First-principles data

otherwise clean GaN(10-10), strained by +1.5% in its plane, reaction CH3* + H* → CH4(g) (recombinative desorption) at two bonded surface atoms (Ga-CH3 and N-H), 1.35 nm² cell; r²SCAN+rVV10 (remark: not checked against measurements); ΔE to the non-interacting products (reaction energy): 1.63 eV; ΔE_r to the adsorbed product state, prior to desorption: 1.37 eV; energy cost of desorbing the gaseous product from the surface: 0.26 eV
freestanding (111)-oriented monoclinic Hf0.5Zr0.5O2 (P21/c) thin film with a thickness of 5 cation layers, Hf and Zr in alternate planes, with 4 × (O replaced by 2 F) on each face per 49 Å² cell; one-shot HSE06 on r²SCAN+rVV10 orbitals and geometries (remark: this method missed its lab check; the k-mesh can miss a band edge); bulk-referenced ionization potential (average of the two surfaces): 10.58 eV
alpha-Al2O3 (R-3c), C on O's site, net spin 2 μB at charge 0 and 1 μB at charge -1; r²SCAN (remark: such energies were too low in their lab check); vertical emission energy for radiative capture of an electron by the defect in charge state 0: 2.73 eV; vertical optical ionization energy, electron to the conduction band, initial charge state -1: 5.50 eV; E_em for hole capture at q = -1 (vertical, if radiative): 1.66 eV; vertical absorption energy for exciting a valence band electron to the defect at charge 0: 4.42 eV
N substituting for O near the a-Al2O3/a-In3GaZn2O8 interface, 2.4 Å into the amorphous In3GaZn2O8 from interface 1, at a site bonded to 2 Ga + 1 Zn; TASK (remark: one site in one model; includes a wider rearrangement of the stack; not converged with the cell's size; the same calculation in HSE06 missed its lab check); effective Hubbard correlation energy U of the defect at charge +3: 0.70 eV; effective Hubbard correlation energy U of the defect at charge +2: 0.31 eV; effective Hubbard correlation energy U of the defect at charge +1: -1.27 eV; effective Hubbard correlation energy U of the defect at charge 0: 0.78 eV
amorphous In-Ga-Zn oxide (In:Ga:Zn = 2:1:3), O atom (bonded to 2 In and 2 Zn; 3.58 Å from the defect) at an O vacancy (charge 0; the missing O was bonded to 1 In and 3 Zn; nearest metals In at 1.4 Å, Zn at 1.9 Å, Zn at 2.0 Å, Zn at 2.2 Å and Zn at 3.2 Å); LAK on r²SCAN geometries (remark: such values missed their lab check; a learned potential made the glass); C_Q(¹⁷O): -2.84 MHz
Si diffusion along the Σ5 (001) twist grain boundary in fcc Al; RPBE (remark: the same calculation in r2SCAN missed its lab check); activation energy for migration of the Si–vacancy pair on Al sites along [310]: 0.38 eV; activation energy for migration of the Si–vacancy pair on Al sites along [-130]: 0.29 eV; Si interstitial/interstitialcy migration energy, [310] direction: 0.42 eV; Si interstitial/interstitialcy migration energy, [-130] direction: 0.43 eV
cleavage of the Si–N bond in the cluster model Si(OSiH3)(NH2)2–NHSiH3 of silicon oxynitride by OH⁻ and N(CH3)4⁺ in water, 3 further explicit waters, etchant at 1 mol/L, its parts already together, associative path; PBE0-D3(BJ)/SMD//B3LYP-D4 (remark: this method missed its lab check; probably overstates the barrier, as another protonated group would leave first; ωB97M-V's Si-N barriers are far below those from measured etch rates); activation free energy at 25 °C (largest rise from the reactants or any earlier minimum, on or off the pathway): 60.2 kJ mol⁻¹; log10 k (Eyring, per bond, k in s⁻¹, 25 °C, 1 M preassociated etchant): 2.3
H2* dissociation to 2 H* on Ir(111) pre-covered with 5.8 I atoms/nm², 1.03 nm² cell; harmonic transition-state theory on optB88-vdW//rev-vdW-DF2 (remark: the same calculation in rev-vdW-DF2 missed its lab check on clean surfaces' barriers; no saddle, as the path falls straight to the products); log₁₀(k_−1/s⁻¹), reverse step, per site with θ = 1 for each reacting adsorbate, T = 300 °C: 5.8; log10(reaction probability per collision from the gas) at 300 °C, site blocking by the layer ignored: -1.6
gaseous InCl2(NH2), name: amidodichloroindium; G0W0@ωB97X-D3(BJ)//ωB97X-D3(BJ) (remark: not checked against measurements); ionisation energy of occupied level 2, counted from the highest, degenerate levels grouped: 11.7 eV; ionisation energy of occupied level 3, counted from the highest, degenerate levels grouped: 11.7 eV; ionisation energy of occupied level 4, counted from the highest, degenerate levels grouped: 12.2 eV; ionisation energy of occupied level 5, counted from the highest, degenerate levels grouped: 12.6 eV; ionisation energy of occupied level 6, counted from the highest, degenerate levels grouped: 13.2 eV; ionisation energy of occupied level 7, counted from the highest, degenerate levels grouped: 15.3 eV
m-ZrO2, chlorine-on-oxygen substitution (ClO), on the O site with 3 Zr neighbours at a mean 2.09 Å, net spin 0 μB at charge +3 and 1 μB at charge +2, in a metastable form at charge +2; HISS (remark: it has rearranged away from the named sites; the same atoms are lower as another defect; one charge is never the lowest (negative U); one vibration describes it poorly; from an extrapolated curve; such values missed their lab check); Huang–Rhys factor S for relaxation in charge state +3 from the geometry of charge state +2: 65
O vacancy in the near-interface region of SiO2 on polar-face 4H-SiC, 5.6 Å into the amorphous SiO2 from interface 2, the C face, (000-1), of 4H-SiC against SiO2, total charge 0, reaction: Si-Si + H2 → Si-H + H-Si; RPBE + transition-state theory with a kT/h prefactor (remark: one path at one site in one model; not checked against measurements); log10 of the forward rate constant (s⁻¹) from the ZPE-corrected barrier at 125 °C: -21.4; log10 of the forward rate constant (s⁻¹) from the ZPE-corrected barrier at 400 °C: -7.1; log10 k_r (s⁻¹, ZPE-corrected, T = 125 °C): -19.5; log10 k_r (s⁻¹, ZPE-corrected, T = 400 °C): -6.0
amorphous In-Ga oxide (In:Ga = 1:2), O atom (bonded to 2 In and 1 Ga; to 1 In and 2 Ga without the defect; 1.91 Å from the defect) at an O vacancy (charge +2; the missing O was bonded to 2 In and 2 Ga; nearest metals In at 2.0 Å, Ga at 2.3 Å, Ga at 2.4 Å, In at 2.5 Å and In at 3.5 Å); LAK on r²SCAN geometries (remark: such values missed their lab check; a learned potential made the glass); C_Q(¹⁷O): 4.99 MHz